Simulation summary

r2SCAN gives Zr3O3N2 (space group Cm) an average Zr Bader charge of 2.54 e, an average O Bader charge of -1.37 e and an average N Bader charge of -1.75 e.

r²SCAN+rVV10 predicts that tetragonal FeSrSi (space group P4/nmm) has an average Sr Bader charge of 1.21 e, an average Fe Bader charge of 0.01 e and an average Si Bader charge of -1.22 e.